SiI adsorbed on the Si-terminated C54-TiSi2(111) surface precovered with 17.6 Si atoms/nm², 1.36 nm² surface supercell / rev-vdW-DF2 (remark: the surface itself rearranges; the layer rearranges into a lower form than its reference; the layer has a lower arrangement that the search missed; the search may have missed a lower arrangement of the layer) / total net Bader charge summed over the adsorbate atoms: -0.14 e / work function change upon adsorption, ΔΦ: 0.21 eV / wavenumber of the stiffest harmonic adsorbate mode: 355 cm^-1